Calculated properties

An O atom (bonded to 2 In, 1 Ga and 1 Zn at 1.90 to 2.30 Å) in InGaZnO4 in a low-density amorphous state at 4.75 g/cm³ (defect-free, quenched sample 2) was studied in HSE06 on r2SCAN geometries (remark: such values missed their lab check; a learned potential made the glass), where its C_Q(¹⁷O) equals -1.16 MHz.